crystal & system & theory & remark & max. height of film O above the film's terminating cation layer [Å] \\
\hline
short-circuited Ru(0001)/HfO2(111)/Ru(0001) capacitor with a polar Pca2_1 film & 6 cation planes thick, hcp Ru strained to fit the film, abrupt single-domain model, polarization counted from cubic fluorite, with 1/2 F added for each outermost cation at its top interface, polarized toward the top interface, at the interface that the polarization points toward & r2SCAN+rVV10 & not checked against measurements & 0.96 \\